DFT results

1. Ba2Zn2PAsO [Cm], Cu substituting for Zn (site 2 of 2), 1 in 8: PBEsol energy of substitution 0.7 eV
2. orthorhombic InS, Ag_S, 1 in 16: PBEsol lattice parameter a 3.982 angstrom, b 11.14 angstrom, c lattice constant 3.951 angstrom, average nearest-neighbor distance at the 3-coordinate dopant site 2.812 angstrom, atomic volume change ΔΩ/Ω0 -5.015 %
3. (010)-oriented Ti6WAl5 surface [Cmmm], 12.3 Å film: vdW-DF2 (remark: doubtful: it includes the strain energy of another functional's geometry) E_surf 1.5 J/m²
4. Y5ScP2As3Sb [Cm]: r2SCAN volume per atom 24 Å3/atom
5. wadsleyite (Mg2SiO4) [Imma], Pb substituting for Si, 1 in 8: PBEsol energy of substitution 6.9 eV
6. Mo3VS4Te4 [Imm2], neutral Vac_S (next to 2 Mo and 1 V), 24-atom cell, from the pure elements: r²SCAN+rVV10 formation enthalpy 2.9 eV
7. YRhZn4 [F-43m]: SOGGA volume per atom 15 Å3/atom
8. Mg3Zr [P4/mmm]: HSE06 DOS within ~0.4 eV of EF 0.501 states/eV per atom
9. PdPt3Cu4 [Im-3m]: EAM (force field) highest Γ-point phonon frequency of the simulation cell 260.9 cm⁻¹, enthalpy of mixing ΔH_mix from the Pm-3m end members PdCu and PtCu 24.73 meV atom⁻¹
10. YSc4InN6 [Pm], neutral V_N (next to 2 In, 3 Sc and 1 Y), 24-atom cell: HSE06 calculated widest DOS gap near the Fermi level EF 0.963 eV, calculated electronic gap between occupied and empty levels 0.000 eV
11. (001)-oriented TaNb4Se2S2 surface [C2/m], 6.9 Å film: PBEsol E_surf 0.9 J/m²
12. (11-20)-oriented KCdBiCl6 surface [P312], 13.8 Å film: HSE06 ionization energy 7.9 eV